DFT results

With DFT-LDA, we obtain for CsCl-type MgY a DOS within ~0.2 eV of EF of 1.200 states/eV per atom and a mean carrier speed at the Fermi energy of 2.879 10⁵ m/s.
Calculations on orthorhombic TiNb2Ga3 in No. 65 (with the lattice vectors of TiV2Ga3) with HSE06 hybrid DFT yield a DOS within ~0.2 eV of EF of 0.246 states/eV per atom, a polycrystalline shear modulus in the Voigt-Reuss-Hill approximation of 98.42 GPa, a Young's modulus (Voigt–Reuss–Hill average) of 259.4 GPa, a Poisson's ratio (Voigt–Reuss–Hill average) of 0.318, a polycrystalline longitudinal sound velocity of 6.549 km/s and a transverse wave speed cT in a polycrystalline solid of 3.385 km/s.
Calculations on orthorhombic In2GaS in No. 63 (under biaxial strain of -3% in the (010) plane, other dimensions fixed) with HSE06 hybrid DFT yield a DOS within ~0.2 eV of EF of 0.270 states/eV per atom and a mean in-plane stress (negative in compression) of -4.096 GPa.
Calculations on hexagonal Nb4AlGeC2 in No. 187 with GGA-PBEsol yield a DOS within ~0.2 eV of EF of 0.374 states/eV per atom, a polycrystalline shear modulus in the Voigt-Reuss-Hill approximation of 108.5 GPa, a Young's modulus (Voigt–Reuss–Hill average) of 274.0 GPa, a second-order elastic constant C11 of 306.9 GPa, a second-order elastic constant C12 of 115.7 GPa and a second-order elastic constant C13 of 151.6 GPa.